crystal  symmetry  case  theory  result
BaNbS3  #194  Zr_Nb, substituted fraction x = 1/6  r²SCAN  lattice constant a 6.924 Å; lattice constant c 5.794 Å; mean distance from the doped site to its 6 nearest neighbours 2.564 Å; change in volume per atom 1.376 %
GaAl6BP8  P-42m  -  GGA-PBE  lattice constant a 5.389 Å; lattice constant c 10.78 Å